Calculated properties

When a Cl atom (bonded to Sn, and to Hf of the surface; Cl-Sn 2.57 Å, Cl-surface Hf 2.64 Å) of intact adsorbed SnCl4 on hydroxylated monoclinic HfO2(-111), with 2.3 terminal OH and 2.3 bridging OH per nm² (coverage 0.76 per nm²) is calculated with r2SCAN ΔSCF on r2SCAN+rVV10 geometries (remark: not checked against measurements; a bond of the surface opens), the ΔBE(Cl 2p3/2) vs. Cl bonded to Sn in SnCl4(g) is -2.24 eV, the ΔBE_initial(Cl 2p3/2) vs. Cl bonded to Sn in SnCl4(g) is -0.89 eV and the electronic relaxation part of the chlorine 2p3/2 XPS shift, referenced to Cl attached to Sn in SnCl4 vapour is -1.35 eV. When a Cl atom (in Cl2Si; bonded to Si; one of 2 alike) of reacted SiCl2 (turned into CH3Cl2Si (with CH3 from the slab, on Si)) on α-cristobalite SiO2(101) surface with 2.4 OSi(CH3)3 and 2.4 OH groups per nm² (adsorption density 0.61 nm⁻²) is calculated with r2SCAN ΔSCF on r2SCAN+rVV10 geometries (remark: not checked against measurements; one of several forms of this termination; other products may be lower), the ΔBE(Cl 2p3/2) vs. Cl bonded to Si in SiCl2(g) is -1.80 eV, the ΔBE_initial(Cl 2p3/2) vs. Cl bonded to Si in SiCl2(g) is -0.90 eV and the electronic relaxation part of the chlorine 2p3/2 XPS shift, referenced to Cl attached to Si in SiCl2 vapour is -0.90 eV. We ran PBEsol ΔSCF on r2SCAN+rVV10 geometries on a Cl atom (bonded to Al, and to Ta of the surface) of intact adsorbed AlMe2Cl on bare cubic TaN(100), distorted (coverage 0.65 per nm²) (remark: not checked against measurements; the thin slab distorts; the surface is metastable, as it has a lower form; the slab is probably too thin, so it may be 0.4 eV off) and found that its core-level Cl 2p3/2 binding-energy shift (relative to Cl bonded to Al in gaseous AlMe2Cl, after adding the adsorbate-free surface's work function) is -1.73 eV. When a Cl atom (bonded to Zr; one of 3 alike) of intact adsorbed ZrCl4 on bare Ge(100) in the p(2×2) buckled-dimer reconstruction (adsorption density 0.78 nm⁻²) is calculated with HSE06 ΔSCF on r2SCAN+rVV10 geometries (remark: not checked against measurements), the ΔBE(Cl 2p3/2) vs. Cl bonded to Zr in ZrCl4(g) is -2.81 eV. We ran PBEsol ΔSCF on r2SCAN+rVV10 geometries on a Cl atom (bonded to Mo) of intact adsorbed MoOCl4 on clean CoSi2(111) with the surface stacking sequence Si/Co/Si (adsorption density 0.91 nm⁻²) (remark: not checked against measurements; partly dissociated, with a bond stretched by over 18%; at best metastable, as a reacted form is lower; a charge-transfer final state, so the main line may lie higher) and found that its Cl 2p3/2 BE shift (after adding the work function of the surface without adsorbates, reference: Cl attached to Mo in MoOCl4 vapor) is -2.88 eV. When a Cl atom (bonded to In; one of 3 alike) of intact adsorbed InCl3 on Si(100)-(2×1):H,OH with one of each on every dimer and all OH along the same edge of the row (adsorption density 0.85 nm⁻²) is calculated with PBEsol ΔSCF on r2SCAN+rVV10 geometries (remark: not checked against measurements; the surface is metastable, as it has a lower form; less sure, as electrons probably drifted into a level that the hole pulls down), the ΔBE(Cl 2p3/2) vs. Cl bonded to In in InCl3(g) is -2.27 eV. We ran r2SCAN ΔSCF on r2SCAN+rVV10 geometries on a Cl atom (bonded to Mo, and to Pt of the surface; Cl-Mo 2.73 Å, Cl-surface Pt 2.34 Å) of intact adsorbed MoO2Cl2 on bare (111)-oriented platinum surface (adsorption density 0.94 nm⁻²) (remark: not checked against measurements; partly dissociated, with a bond stretched by over 18%) and found that its Cl 2p3/2 BE shift (after adding the work function of the surface without adsorbates, reference: Cl attached to Mo in MoO2Cl2 vapor) is -3.33 eV, its Cl 2p3/2 BE shift, initial-state part (adsorbate-free surface WF added, reference: Cl bonded to Mo in gas-phase MoO2Cl2) is -0.36 eV and its Cl 2p3/2 BE shift due to final-state effects, referenced to Cl bound to Mo in MoO2Cl2 vapor (WF of the adsorbate-free surface added to the BE) is -2.97 eV. We ran HSE06 ΔSCF on r2SCAN+rVV10 geometries on a Cl atom (in BCl2; bonded to B; one of 2 alike) of the adsorbed product of the step Si-H* + BCl3 → Si-BCl2* + HCl on (2×1)-reconstructed Si0.5Ge0.5(100) with each dimer atom capped by a single H (adsorption density 0.82 nm⁻²) (remark: not checked against measurements; one random arrangement of the alloy; the product may have lower forms) and found that its ΔBE(Cl 2p3/2) vs. Cl bonded to B in BCl3(g) is -2.25 eV. When a Cl atom (bonded to Hf, and to Zn of the surface) of intact adsorbed HfCl4 on fluorinated wurtzite ZnO(10-10) (F coverage 11.9 nm⁻²) (adsorption density 0.75 nm⁻²) is calculated with PBEsol ΔSCF on r2SCAN+rVV10 geometries (remark: not checked against measurements; the surface is metastable, as it has a lower form; at best metastable, as a reacted form is lower; a bond of the surface opens), the ΔBE(Cl 2p3/2) vs. Cl bonded to Hf in HfCl4(g) is -0.45 eV. When a Cl atom (bonded to Al; accepting an H bond from O; Cl-Al 2.19 Å; one of 3 alike) of intact adsorbed Al2Cl6 on (0001)-oriented α-Al2O3 with its surface hydroxylated to 15.3 bridging OH per nm² (adsorption density 0.73 nm⁻²) is calculated with r2SCAN ΔSCF on r2SCAN+rVV10 geometries (remark: not checked against measurements; partly dissociated, with a bond stretched by over 18%), the ΔBE(Cl 2p3/2) vs. Cl bonded to Al in Al2Cl6(g) is -4.00 eV, the ΔBE_initial(Cl 2p3/2) vs. Cl bonded to Al in Al2Cl6(g) is -3.04 eV and the electronic relaxation part of the chlorine 2p3/2 XPS shift, referenced to Cl attached to Al in Al2Cl6 vapour is -0.96 eV. When a Cl atom (bonded to Ta, and to Ir of the surface; one of 4 alike) of intact adsorbed TaCl5 on bare (111)-oriented iridium surface (adsorption density 0.98 nm⁻²) is calculated with r2SCAN ΔSCF on r2SCAN+rVV10 geometries (remark: not checked against measurements), the ΔEB(Cl 2p3/2) + Φ(adsorbate-free surface), relative to the average over 5 Cl bonded to Ta in gaseous TaCl5 is -2.19 eV, the initial-state part of the Cl 2p3/2 shift (relative to Cl bonded to Ta in gaseous TaCl5, a mean over 5 such atoms, after adding the adsorbate-free surface's work function) is 0.42 eV and the final-state (screening) part of the Cl 2p3/2 shift (relative to Cl bonded to Ta in gaseous TaCl5, a mean over 5 such atoms, after adding the adsorbate-free surface's work function) is -2.61 eV. We ran PBEsol ΔSCF on r2SCAN+rVV10 geometries on a Cl atom (bonded to Si; one of 3 alike) of intact adsorbed SiCl4 on bare β-Si3N4 (10-10) surface (adsorption density 0.76 nm⁻²) (remark: not checked against measurements; at best metastable, as a reacted form is lower) and found that its ΔBE(Cl 2p3/2) vs. Cl bonded to Si in SiCl4(g) is -0.02 eV. We ran r2SCAN ΔSCF on r2SCAN+rVV10 geometries on a Cl atom (bonded to Hf, and to Mo of the surface) of intact adsorbed HfCp2Cl2 on Mo(110), with half a layer of O in threefold hollows (2×1) (coverage 0.89 per nm²) (remark: not checked against measurements) and found that its core-level Cl 2p3/2 binding-energy shift (relative to Cl bonded to Hf in gaseous HfCp2Cl2, after adding the adsorbate-free surface's work function) is -0.30 eV, its initial-state part of the Cl 2p3/2 shift (relative to Cl bonded to Hf in gaseous HfCp2Cl2, after adding the adsorbate-free surface's work function) is 1.93 eV and its final-state (screening) part of the Cl 2p3/2 shift (relative to Cl bonded to Hf in gaseous HfCp2Cl2, after adding the adsorbate-free surface's work function) is -2.23 eV. When a Cl atom (in Cl2P; bonded to P, and to Ti of the surface; one of 2 alike) of reacted PCl3 (split into Cl2P (on Ti) and Cl (on Ti)) on bare TiN(100) (coverage 0.86 per nm²) is calculated with RPBE ΔSCF on r2SCAN+rVV10 geometries (remark: not checked against measurements; other products may be lower), the Cl 2p3/2 BE shift (after adding the work function of the surface without adsorbates, reference: Cl attached to P in PCl3 vapor) is -4.16 eV. We ran r2SCAN ΔSCF on r2SCAN+rVV10 geometries on a Cl atom (bonded to 2 In of the surface) of reacted HCl (split into Cl (on In) and H (on O)) on bare bixbyite In2O3(111) (coverage 0.56 per nm²) (remark: not checked against measurements; other products may be lower) and found that its ΔBE(Cl 2p3/2) vs. Cl bonded to H in HCl(g) is -3.84 eV, its ΔBE_initial(Cl 2p3/2) vs. Cl bonded to H in HCl(g) is -0.88 eV and its electronic relaxation part of the chlorine 2p3/2 XPS shift, referenced to Cl attached to H in HCl vapour is -2.96 eV. We ran PBEsol ΔSCF on r2SCAN+rVV10 geometries on a Cl atom (bonded to Ta; Cl-Ta 2.37 Å) of intact adsorbed TaCl5 on bare (111)-oriented aluminum surface (adsorption density 0.91 nm⁻²) (remark: not checked against measurements; a charge-transfer final state, so the main line may lie higher) and found that its ΔEB(Cl 2p3/2) + Φ(adsorbate-free surface), relative to the average over 5 Cl bonded to Ta in gaseous TaCl5 is -4.31 eV. When a Cl atom (in ClF, which has no bond to the surface; bonded to F; accepting an H bond from O) of reacted ClF3 (split into ClF2 (on La) and F (on La)) on hydroxylated hexagonal La2O3(0001), with 10.0 OH per nm² (coverage 0.83 per nm²) is calculated with r2SCAN ΔSCF on r2SCAN+rVV10 geometries (remark: not checked against measurements; one of several forms of this termination; the surface is metastable, as it has a lower form; other products may be lower; a little less sure, as it converged slowly), the Cl 2p3/2 chemical shift referenced to the chlorine atom bonded to 3 F in the free ClF3 molecule is -7.95 eV and the Cl 2p3/2 core-level shift minus its initial-state part, relative to Cl bonded to 3 F in gas-phase ClF3 is -1.68 eV. We ran HSE06 ΔSCF on r2SCAN+rVV10 geometries on a Cl atom (bonded to In of the surface) of reacted SiCl4 (split into Cl3Si (on P) and Cl (on In)) on InP(110) (clean surface) (adsorption density 0.68 nm⁻²) (remark: not checked against measurements; other products may be lower) and found that its ΔBE(Cl 2p3/2) vs. Cl bonded to Si in SiCl4(g) is -4.22 eV. We ran HSE06 ΔSCF on r2SCAN+rVV10 geometries on a Cl atom (in ClH2Si; bonded to Si, and to Cu of the surface) of reacted SiH2Cl2 (split into ClH2Si (on Cu and O) and Cl (on Cu)) on Cu2O(111) (clean surface) (adsorption density 0.81 nm⁻²) (remark: not checked against measurements; another termination may be more stable; the surface is metastable, as it has a lower form; includes a rearrangement of the slab; other products may be lower) and found that its ΔBE(Cl 2p3/2) vs. Cl bonded to Si in SiH2Cl2(g) is -1.06 eV. We ran r2SCAN ΔSCF on r2SCAN+rVV10 geometries on a Cl atom (in Cl4Mo; bonded to Mo, and to Ni of the surface; one of 2 alike) of the adsorbed product of the step MoCl5 → MoCl4* + Cl* on bare Ni(111) (coverage 1.20 per nm²) (remark: not checked against measurements; the product may have lower forms) and found that its Cl 2p3/2 BE shift (after adding the work function of the surface without adsorbates, reference: Cl attached to H in HCl vapor) is -4.05 eV, its Cl 2p3/2 BE shift, initial-state part (adsorbate-free surface WF added, reference: Cl bonded to H in gas-phase HCl) is 0.16 eV and its Cl 2p3/2 BE shift due to final-state effects, referenced to Cl bound to H in HCl vapor (WF of the adsorbate-free surface added to the BE) is -4.21 eV. We ran PBEsol ΔSCF on r2SCAN+rVV10 geometries on a Cl atom (bonded to Si, and to Zr of the surface; accepting an H bond from O) of intact adsorbed Si2Cl6 on hydroxylated monoclinic ZrO2(-111) surface (4.5 bridging OH/nm²) (adsorption density 0.75 nm⁻²) (remark: not checked against measurements; partly dissociated, with a bond stretched by over 18%; a bond of the surface opens) and found that its ΔBE(Cl 2p3/2) vs. Cl bonded to Si in Si2Cl6(g) is -2.85 eV. When a Cl atom (bonded to W) of intact adsorbed WCl5 on bare (111)-oriented rhodium surface (adsorption density 1.01 nm⁻²) is calculated with PBEsol ΔSCF on r2SCAN+rVV10 geometries (remark: not checked against measurements; includes a rearrangement of the slab; may be in another magnetic state; at best metastable, as a reacted form is lower; a charge-transfer final state, so the main line may lie higher), the Cl 2p3/2 BE shift (after adding the work function of the surface without adsorbates, reference: Cl attached to H in HCl vapor) is -4.33 eV.